At the PBE+U level, monoclinic NaMnCu2F7 (space group C2/c, No. 15) shows a formation energy of -2.33 eV/atom.